DFT results

| Crystal | Symmetry | Functional | Remark | Result |
|---|---|---|---|---|
| Nb6RhAu | Pm-3 | r2SCAN, for the best-conducting or the mean polarisation | above a zero of ε1 at 0.88 eV that is too damped to count | first plasmon energy Ep (best-conducting or mean polarisation) 15.60 eV |
| U3Ni3Sn4 | I-43d | r2SCAN, with independent particles | - | film extinction coefficient at 365 nm 2.38; film refractive index at 365 nm 3.00 |
| rhombohedral ordered Cd0.8Zn0.2S | R3m | r2SCAN | - | largest eigenvalue of κ_lat (r2SCAN, phonon BTE, T = 300 K) 7.93 W/(m·K) |
| orthorhombic CuHgInTe3 | C2221 | r2SCAN | - | ρ 6.60 g cm⁻³; E_hull (compound itself excluded from the hull) 2 meV atom⁻¹; atomization energy per atom 2.57 eV/atom |